Simulation summary

1. RbBO2 in R-3c, #167, 300 K: r²SCAN lattice thermal conductivity (k_L) 0.85 W m⁻¹ K⁻¹, phonon thermal conductivity for a grain size of 100 nm 0.77 W m⁻¹ K⁻¹, lattice contribution to the thermal diffusivity 0.50 mm²/s, mode-heat-capacity-weighted average anharmonic linewidth as a percentage of frequency 4.2
2. moganite-type AlPO4, 600 K: r²SCAN phononic part of the thermal conductivity for heat flow along the crystallographic a axis 3.7 W m⁻¹ K⁻¹, lattice thermal conductivity κ_l in the b direction 1.8 W m⁻¹ K⁻¹, κ_ph ∥ c 3.1 W m⁻¹ K⁻¹
3. Ca2H3Br in P-3m1, #164, 300 K: r²SCAN lattice thermal conductivity (k_L) 1.9 W m⁻¹ K⁻¹, κ_lat without phonon-isotope scattering 1.9 W m⁻¹ K⁻¹
4. manganese vanadium oxide MnV4O12 in C2, #5, 300 K: r2SCAN+U phononic part of the thermal conductivity for heat flow along the crystallographic a axis 1.4 W m⁻¹ K⁻¹, lattice thermal conductivity κ_l in the b direction 1.4 W m⁻¹ K⁻¹, κ_ph ∥ c 1.8 W m⁻¹ K⁻¹
5. tavorite-type FeSO4F in C2/c, #15, 300 K: r2SCAN+U phononic part of the thermal conductivity for heat flow along the crystallographic a axis 6.9 W m⁻¹ K⁻¹, lattice thermal conductivity κ_l in the b direction 2.5 W m⁻¹ K⁻¹, κ_ph ∥ c 6.0 W m⁻¹ K⁻¹
6. SrMg2P2O8 in P-3, #147, 300 K: r²SCAN lattice thermal conductivity (k_L) 2.3 W m⁻¹ K⁻¹, κ_lat without phonon-isotope scattering 2.3 W m⁻¹ K⁻¹, phonon thermal conductivity for a grain size of 100 nm 2.0 W m⁻¹ K⁻¹, lattice contribution to the thermal diffusivity 1.2 mm²/s, mode-heat-capacity-weighted average anharmonic linewidth as a percentage of frequency 2.9
7. CaBaP4O12 in P21/c, #14, 300 K: r²SCAN phononic part of the thermal conductivity for heat flow along the crystallographic a axis 1.6 W m⁻¹ K⁻¹, lattice thermal conductivity κ_l in the b direction 0.75 W m⁻¹ K⁻¹, κ_ph ∥ c 1.0 W m⁻¹ K⁻¹
8. CsNpP2O8 in P-3, #147, 300 K: r²SCAN phononic part of the thermal conductivity for heat flow along the crystallographic a axis 1.6 W m⁻¹ K⁻¹, lattice thermal conductivity κ_l in the b direction 1.6 W m⁻¹ K⁻¹
9. Y2CoS2O14Te2 in P-1, #2, 300 K: r2SCAN+U phononic part of the thermal conductivity for heat flow along the crystallographic a axis 2.5 W m⁻¹ K⁻¹, lattice thermal conductivity κ_l in the b direction 1.9 W m⁻¹ K⁻¹, κ_ph ∥ c 1.4 W m⁻¹ K⁻¹
10. Al2Ga2As2O9 in Pbam, #55, 600 K: r²SCAN κ_ph ∥ c 4.7 W m⁻¹ K⁻¹
11. Zn4P6N12S in I-43m, #217, 300 K: r²SCAN lattice thermal conductivity (k_L) 29 W m⁻¹ K⁻¹, phonon thermal conductivity for a grain size of 100 nm 7.7 W m⁻¹ K⁻¹, lattice contribution to the thermal diffusivity 14 mm²/s
12. BaNiS2O8 in C2/m, #12, 300 K: r2SCAN+U lattice thermal conductivity (k_L) 1.8 W m⁻¹ K⁻¹, κ_lat without phonon-isotope scattering 1.9 W m⁻¹ K⁻¹, phonon thermal conductivity for a grain size of 100 nm 1.6 W m⁻¹ K⁻¹, lattice contribution to the thermal diffusivity 0.92 mm²/s, mode-heat-capacity-weighted average anharmonic linewidth as a percentage of frequency 3.7
13. CaMg2P2O8 in P-3, #147, 300 K: r²SCAN phononic part of the thermal conductivity for heat flow along the crystallographic a axis 3.5 W m⁻¹ K⁻¹, lattice thermal conductivity κ_l in the b direction 3.5 W m⁻¹ K⁻¹, κ_ph ∥ c 3.2 W m⁻¹ K⁻¹
14. C8H4CuN4NiS4 in P42/mmc, at 300 K: r2SCAN+rVV10 lattice thermal conductivity (k_L) 1.3 W m⁻¹ K⁻¹, κ_lat without phonon-isotope scattering 1.3 W m⁻¹ K⁻¹, phonon thermal conductivity for a grain size of 100 nm 1.2 W m⁻¹ K⁻¹, lattice contribution to the thermal diffusivity 1.0 mm²/s, mode-heat-capacity-weighted average anharmonic linewidth as a percentage of frequency 2.2
15. P2O5 in Fdd2, at 300 K: r²SCAN phononic part of the thermal conductivity for heat flow along the crystallographic a axis 6.7 W m⁻¹ K⁻¹, lattice thermal conductivity κ_l in the b direction 4.8 W m⁻¹ K⁻¹, κ_ph ∥ c 3.1 W m⁻¹ K⁻¹
16. CaH2F4 in Fddd, #70, 300 K: r²SCAN phononic part of the thermal conductivity for heat flow along the crystallographic a axis 3.8 W m⁻¹ K⁻¹, lattice thermal conductivity κ_l in the b direction 3.6 W m⁻¹ K⁻¹, κ_ph ∥ c 2.1 W m⁻¹ K⁻¹
17. BaKPO4 in Pnma, #62, 300 K: r²SCAN lattice thermal conductivity (k_L) 1.3 W m⁻¹ K⁻¹, κ_lat without phonon-isotope scattering 1.3 W m⁻¹ K⁻¹, mode-heat-capacity-weighted average anharmonic linewidth as a percentage of frequency 2.9
18. CsK2Sc(PO4)2 in P-3m1, at 300 K: r²SCAN phononic part of the thermal conductivity for heat flow along the crystallographic a axis 2.0 W m⁻¹ K⁻¹, lattice thermal conductivity κ_l in the b direction 2.0 W m⁻¹ K⁻¹, κ_ph ∥ c 0.99 W m⁻¹ K⁻¹
19. Tb2CuS2O12H4 in P21/c, #14, 300 K: r²SCAN lattice thermal conductivity κ_l in the b direction 2.5 W m⁻¹ K⁻¹, κ_ph ∥ c 2.7 W m⁻¹ K⁻¹
20. CuRb4Si2O7 in P-1, #2, 300 K: r²SCAN phononic part of the thermal conductivity for heat flow along the crystallographic a axis 1.1 W m⁻¹ K⁻¹, κ_ph ∥ c 0.95 W m⁻¹ K⁻¹
21. NASICON-type TlTi2P3O12, 300 K: r²SCAN phononic part of the thermal conductivity for heat flow along the crystallographic a axis 1.9 W m⁻¹ K⁻¹, lattice thermal conductivity κ_l in the b direction 1.9 W m⁻¹ K⁻¹
22. AlLiB2O5 in C2/c, #15, 300 K: r²SCAN lattice thermal conductivity (k_L) 3.0 W m⁻¹ K⁻¹, κ_lat without phonon-isotope scattering 3.1 W m⁻¹ K⁻¹, phonon thermal conductivity for a grain size of 100 nm 2.5 W m⁻¹ K⁻¹, lattice contribution to the thermal diffusivity 1.4 mm²/s, mode-heat-capacity-weighted average anharmonic linewidth as a percentage of frequency 2.5
23. α-Cu2As2O7, 300 K: r²SCAN phononic part of the thermal conductivity for heat flow along the crystallographic a axis 1.8 W m⁻¹ K⁻¹, lattice thermal conductivity κ_l in the b direction 2.7 W m⁻¹ K⁻¹, κ_ph ∥ c 2.3 W m⁻¹ K⁻¹
24. CdP2O6 in C2/c, at 300 K: r²SCAN phononic part of the thermal conductivity for heat flow along the crystallographic a axis 0.95 W m⁻¹ K⁻¹, κ_ph ∥ c 0.99 W m⁻¹ K⁻¹
25. RbC4O2N2H3S in C2/m, at 300 K: r²SCAN lattice thermal conductivity κ_l in the b direction 1.6 W m⁻¹ K⁻¹, κ_ph ∥ c 0.72 W m⁻¹ K⁻¹
26. Rb2ScSi4O10F in I4/m, at 300 K: r²SCAN lattice thermal conductivity (k_L) 2.0 W m⁻¹ K⁻¹, κ_lat without phonon-isotope scattering 2.0 W m⁻¹ K⁻¹, phonon thermal conductivity for a grain size of 100 nm 1.8 W m⁻¹ K⁻¹, lattice contribution to the thermal diffusivity 1.0 mm²/s, mode-heat-capacity-weighted average anharmonic linewidth as a percentage of frequency 2.4
27. α-quartz-type FePO4 in P3121, at 300 K: r2SCAN+U phononic part of the thermal conductivity for heat flow along the crystallographic a axis 2.1 W m⁻¹ K⁻¹, lattice thermal conductivity κ_l in the b direction 2.1 W m⁻¹ K⁻¹, κ_ph ∥ c 3.9 W m⁻¹ K⁻¹
28. monoclinic Li2CO3, 300 K: r²SCAN lattice thermal conductivity (k_L) 10 W m⁻¹ K⁻¹, κ_lat without phonon-isotope scattering 11 W m⁻¹ K⁻¹, phonon thermal conductivity for a grain size of 100 nm 7.4 W m⁻¹ K⁻¹, lattice contribution to the thermal diffusivity 4.0 mm²/s, mode-heat-capacity-weighted average anharmonic linewidth as a percentage of frequency 2.2; vs experiment: thermal conductivity 1.463 W/(m K) (solid)
29. Ag2MnTeO6 in R3, at 600 K: r2SCAN+U phononic part of the thermal conductivity for heat flow along the crystallographic a axis 1.6 W m⁻¹ K⁻¹, lattice thermal conductivity κ_l in the b direction 1.6 W m⁻¹ K⁻¹, κ_ph ∥ c 0.66 W m⁻¹ K⁻¹
30. Cd2OsC6N6 in P-31m, #162, 300 K: r²SCAN lattice thermal conductivity (k_L) 2.8 W m⁻¹ K⁻¹, κ_lat without phonon-isotope scattering 2.8 W m⁻¹ K⁻¹, phonon thermal conductivity for a grain size of 100 nm 2.0 W m⁻¹ K⁻¹, lattice contribution to the thermal diffusivity 1.5 mm²/s, mode-heat-capacity-weighted average anharmonic linewidth as a percentage of frequency 3.5
31. Cs2Al2O9P2 in P-1, #2, 300 K: r²SCAN phononic part of the thermal conductivity for heat flow along the crystallographic a axis 1.9 W m⁻¹ K⁻¹, lattice thermal conductivity κ_l in the b direction 1.9 W m⁻¹ K⁻¹
32. BeSeO3·H2O in P212121, #19, 300 K: r²SCAN phononic part of the thermal conductivity for heat flow along the crystallographic a axis 1.8 W m⁻¹ K⁻¹, lattice thermal conductivity κ_l in the b direction 2.9 W m⁻¹ K⁻¹, κ_ph ∥ c 2.9 W m⁻¹ K⁻¹